Calculated properties

Crystal	Space group	Theory	net magnetic moment μ [Bohr magnetons per atom]
MnCoPtGe	F-43m	DFT-r2SCAN	1.50
La3BN4	R-3c	r2SCANh	0.00
KPt6TlB2	P6/mmm	DFT-r2SCAN	0.00
Cu3SnSe2S2	Pmn21	DFT-PBE	0.00
Hf9Re4As	P63/mmc	DFT-r2SCAN	0.00
ArOs2O6	Fd-3m	r2SCAN+rVV10	0.00
CoCrO4	Cmcm	r2SCAN+U	0.00
NbRuSb half-Heusler	-	DFT-r2SCAN	0.00
Cs2NiVF6	Fm-3m	DFT-r2SCAN	0.50
ZrReMn	Imma	DFT-PBE	0.47
NiPtAl3	P21/m	DFT-r2SCAN	0.00
ZrMnCoPt	F-43m	DFT-r2SCAN	1.50
Mg5N3Br	P-6m2	DFT-r2SCAN	0.00
Pb2TcO4	P42/mbc	DFT-r2SCAN	0.00
AgScSe2	R3m	DFT-PBE	0.00
Rb2VOF5	Imm2	DFT-r2SCAN	0.00